Calculations on a free-standing 2D crystal of ordered Sb2Se2.5S0.5 with PBE+D3 (remark: doubtful: it includes the strain energy of another functional's geometry) yield an E_mix (reference: Sb2Se3 and Sb2S3 sheets of the same type) of -5.152 meV atom⁻¹.